Q: What does RPBE give for a single Sb adatom on Cu(100) (remark: not checked against measurements)?
A: The adsorption energy from the free atom (negative if bound) is -3.017 eV.